Computed values

r2SCAN gives As2 Be1 Hf1 (P3m1) a calculated bandgap of 0.00 eV.
PBEsol predicts that RbNaSiO3 (Pc) has a maximum longitudinal piezoelectric constant e_33 of 0.46 C/m², a piezoelectric charge coefficient d_33 along the direction of its maximum of 16.7 pC/N, a maximum longitudinal piezoelectric voltage coefficient of 214.1 mV m/N, a largest shear component of the piezoelectric tensor d_ij of 41.8 pC/N, a piezoelectric d coefficient for hydrostatic loading of 0.3 pC/N and a highest piezoelectric coupling k² for thickness-longitudinal vibration of 3.2 %.
r2SCAN predicts that PbHgBr3 (C2/m) has a m*_DOS,e of 1.93 m_0, a minimum directional electron effective mass of 0.69 m_0, a m*_e along the heaviest axis of 1.40 m_0, an interband spacing to the next-higher band at the electron band edge of 1.63 eV, a density of states effective mass of holes m_dh of 5.45 m_0 and a lowest hole effective mass in any crystal direction of 1.01 m_0.
r2SCAN predicts that Fe1 Si1 Zr1 (Pnma) has a current spin polarization (I_maj − I_min)/(I_maj + I_min) of -39 %, an ω_p,min over all directions of 1.46 eV, a maximum plasma frequency over all directions of 1.70 eV, a resistivity scaling figure of merit ρ_0 × λ of 54.6 10⁻¹⁶ Ω m², a ρ × λ (best axis) of 48.0 10⁻¹⁶ Ω m² and a ρ × λ (worst-case axis) of 61.0 10⁻¹⁶ Ω m².
r2SCAN predicts that LiBa4B3N6 (Im-3m) has a net spin moment of 0.00 μB/atom.
r2SCAN predicts that Be2 La1 Si2 Th1 (P-3m1) has a r2SCAN electron-phonon resistivity at 300 K in the lowest-resistivity direction of 28.03 μΩ-cm, a r2SCAN electrical resistivity anisotropy ratio (max/min) of 1.38, a phonon-limited resistivity at 77 K from the Ziman formula (r2SCAN) of 3.67 μΩ-cm, a temperature coefficient of resistivity (TCR) due to electron-phonon scattering at 300 K of 0.40 % per K, a Drude mean free time of electrons at 300 K from the r2SCAN functional of 13.3 fs and a r2SCAN plasma frequency of 3.46 eV.
r2SCAN predicts that C1 Nb2 Si3 Zr3 (Ama2) has a V/N of 16.1 Å³ per atom.
r2SCAN predicts that S7 Sc2 Zr3 (C2/m) has a V/N of 20.1 Å³ per atom.
r2SCAN+rVV10 predicts that Cs2NaCeCl6 (Fm-3m) has a ρ of 3.34 g/cm^3, a ΔE vs. competing phases of 1 meV per atom and a cohesion energy of 4.00 eV atom⁻¹.
r2SCAN predicts that CdUO4 (Cmmm) (temperature: 300) has a largest eigenvalue of κ_lat (r2SCAN, phonon BTE, T = 300 K) of 12.60 W/(m K), a r2SCAN phonon thermal conductivity κ_ph in the direction of poorest heat conduction at 300 K of 5.90 W/(m K), a ratio of the largest to the smallest principal lattice thermal conductivity at 300 K calculated with r2SCAN of 2.1, an average LTC at 300 K excluding isotope scattering, from r2SCAN Boltzmann transport calculations of 8.96 W/(m K), a mean fractional phonon linewidth ⟨Γ/ω⟩ at T = 300 K from r²SCAN of 2.6 % and an off-diagonal fraction κ_OD/κ_L at 300 K (BTE, r2SCAN) of 3 %.
r2SCAN predicts that Al1 O1 Y3 (Pm-3m) has a ρ(300 K) of 31.2 μΩ-cm.
In the lab, CsMgI3 (P63/mmc) shows a band gap of 4.8 eV (CsNiCl3 type, approximate value). HSE06 gives CsMgI3 (P63/mmc) a calculated bandgap of 4.05 eV.